Calculated properties

Q: What does r²SCAN give for the Ga–H complex (Ga_{Al}–H_{i}) in α-Al2O3 (charge -1, C3 symmetry, local vibrational mode: the 2nd highest of 2, a bend or wag of H across its bonds to Ga and Al, 2-fold degenerate)?
A: The harmonic frequency ω is 1316 cm⁻¹ and the ω_harm (defect H → D) is 966 cm⁻¹.

Task: estimate the PBEsol at r²SCAN's lattice result for N on O's site next to a vacancy of O in Si2N2O (space group Cmc21) (charge +1, Cs symmetry, local vibrational mode: the highest of 2, an asymmetric Si-N-Si stretch) (remark: its lab check passed, but had no case like this; the structure may be metastable in r2SCAN).
Answer: harmonic frequency ω 1312 cm⁻¹